Simulation summary

Zr6FeAl2 (space group P-62m), neutral Fe-on-Al antisite, 27-atom cell / AM05 / density of states within about 0.4 eV of the Fermi level: 1.146 states/eV per atom
BaAu2SnSe4 (space group I222) / HSE06 / calculated band gap: 1.60 eV
NbTi3O8 (space group C2/m, monoclinic) / PBEsol / density of states within about 0.4 eV of the Fermi level: 0.470 states/eV per atom
chalcopyrite-type ZnSnP2, selenium substitutional on tin (Se_Sn), 1 in every 10 substituted / B3PW91 / calculated widest gap near the Fermi level: 1.736 eV / calculated gap between filled and empty levels: 1.736 eV; vs measured: undoped ZnSnP2 (I-42d): band gap = 1.45 eV (298 K)